hexagonal Au6TiY2 (P6/mmm)
functional: mBEEF
net magnetic moment: 0.19 μB per atom